Computed values

| Compound | Space group | Functional | Remark | ΔE$_{f}$ [eV atom⁻¹] |
|---|---|---|---|---|
| Ca2N2S | C2/c | SevenNet-0 (machine-learned potential) | doubtful | -1.19 |
| TiNb$_{3}$Pd$_{12}$ intermetallic | P-3m1 | hybrid DFT (HSE06) | - | -0.54 |
| NbPt$_{3}$S$_{8}$ (niobium platinum sulfide) | P-3m1 | PET-OMat-S (machine-learned potential) | doubtful: it includes the strain energy of another functional's geometry | -0.51 |
| Nb$_{5}$Mn intermetallic | P4/mmm | hybrid DFT (HSE06) | doubtful: it includes the strain energy of another functional's geometry | 0.24 |
| MoCoB$_{2}$ (molybdenum cobalt boride) | Pnma | SevenNet-l3i5 (machine-learned potential) | - | -0.44 |
| Zr3TaMo8 | R3m | SevenNet-0 (machine-learned potential) | - | -0.21 |
| Sc$_{4}$Ag$_{2}$TlAl intermetallic | R-3m | BLYP | doubtful: it includes the strain energy of another functional's geometry | -0.32 |
| MgHfO$_{3}$ (magnesium hafnium oxide) | P4mm | DFT (r2SCAN) | - | -3.17 |